DFT results

Calculations on Hf2B2N (space group R-3m) (spin-orbit: if heavy) with the bands' velocities (r2SCAN, with PBEsol's spin-orbit correction) yield a ħω_p (r2SCAN, incl. any SOC correction) of 6.11 eV.

With the bands' velocities (r2SCAN, with PBEsol's spin-orbit correction), we obtain for ScSiTe (space group P-3m1) (spin-orbit: if heavy) a ħω_p (r2SCAN, incl. any SOC correction) of 2.97 eV.

Calculations on ScHfN2 (space group P4/nmm) (spin-orbit: if heavy) with the bands' velocities (r2SCAN, with PBEsol's spin-orbit correction) yield a ħω_p (r2SCAN, incl. any SOC correction) of 6.47 eV.

With the bands' velocities (r2SCAN, with PBEsol's spin-orbit correction), we obtain for MgHf3N4 (space group Pm-3m) (spin-orbit: if heavy) a ħω_p (r2SCAN, incl. any SOC correction) of 6.68 eV.